Simulation summary

Within HSE06 ΔSCF on r2SCAN+rVV10 geometries, a surface Zr atom (bonded to 6 O, and to F of the adsorbate; 1.1 Å below the adsorbate-free surface's top heavy atom; one of 2 alike) beside intact adsorbed hexafluorobutadiene on pristine ($\bar{1}$11) facet of m-ZrO$_2$ (coverage 0.75 per nm²) (remark: its lab check passed, but had no case like this; at best metastable, as a reacted form is lower; less sure for a transition metal in a compound) is found to have a core-level Zr 3d5/2 binding-energy shift (relative to the substrate's own line) of 0.17 eV.
Within HSE06 ΔSCF on r2SCAN+rVV10 geometries, a Zr atom (in C11H24N3Zr; bonded to 3 N and 5 C, and to O of the surface) of reacted ZrCp(NMe2)3 (turned into C11H24N3Zr (with H from the slab, on O)) on anatase TiO$_2$(001) hydroxylated to 4.7 terminal OH groups/nm² (coverage 0.78 per nm²) (remark: not checked against measurements; the real surface's full reconstruction is left out; other products may be lower; less sure for a transition metal in a compound) is found to have a core-level Zr 3d5/2 binding-energy shift (relative to Zr bonded to 3 N and 5 C in gaseous ZrCp(NMe2)3) of 0.47 eV.